Simulation summary

We ran MACE-MPA-0 (machine-learned potential) on TiNiO3 in R3c, rhombohedral (remark: not the ground state) and found that its Hill shear modulus is 64.85 GPa, its Young's modulus (Voigt–Reuss–Hill average) is 172.8 GPa, its elastic tensor component C11 is 290.2 GPa, its elastic tensor component C12 is 128.7 GPa, its elastic tensor component C13 is 116.3 GPa and its elastic tensor component C33 is 251.7 GPa.
We ran DFT-PBEsol on rhombohedral BiFeO3 in R3c, rhombohedral ([1-100], [0001] shear strain component = +2.25%) and found that its orientationally averaged effective hole mass (harmonic average) is 2.857 m_0, its largest atomic spin magnetic moment is 3.609 μ_B, its strain energy per atom is 0.702 meV atom⁻¹ and its shear stress is 0.807 GPa. When unstrained BiFeO3 (R3c) is measured, the ordered moment is 3.75 μB (for Fe).
We ran DFT-r2SCAN on C10H4Cl2N2S in P-1, triclinic (under 1.5 GPa) (remark: doubtful) and found that its orientationally averaged effective hole mass (harmonic average) is 1.428 m_0.
We ran r2SCAN+D3(BJ) on ZrMo2Se8 in C2/m, monoclinic and found that its formation energy from the elements is -0.45 eV/atom.
When SrCu2GeO4 in P3221, trigonal is calculated with DFT-HSE06, the calculated min. direct gap is 2.210 eV and the median energy of optical transitions is 8.433 eV.
We ran DFT-PBEsol on Ba2Si3O8 in P21 (-1.5% biaxial strain in the (001) plane) (remark: doubtful: the cell isn't fully relaxed) and found that its calculated min. direct gap is 4.651 eV.
We ran PBEsol+SOC on VFeCoAu in Pmmm (remark: doubtful) and found that its net magnetic moment μ is 0.24 Bohr magnetons per atom.
When MgTiGe2O7 in C2 is calculated with rigid-ion Morse (force field) (remark: without LO-TO splitting), the top zone-centre optical mode is 964 cm⁻¹.
When RuNi2Ge4 in R-3m, rhombohedral is calculated with PET-OMat-S (machine-learned potential), the formation energy from the elements is -0.16 eV/atom.
When NaCd2InS4 in I-42m, tetragonal is calculated with DFT-r2SCAN, the formation energy from the elements is -0.93 eV/atom.
We ran DFT-HSE06 on ZrV2S in Cmcm, orthorhombic and found that its average volume per atom is 14.5 A^3/atom.
We ran DFT-HSE06 on In3AlP3As in P3m1, trigonal ((0001) plane strained biaxially by -1.5%) and found that its unit-cell edge length a is 4.058 Å, its length of lattice vector c is 13.68 Å, its density is 4.590 g/cm3, its ⟨dNN⟩ is 2.480 Å, its distance from aluminum to the closest atom in its first coordination shell is 2.369 Å and its distance from aluminum to the furthest atom in its first coordination sphere is 2.447 Å.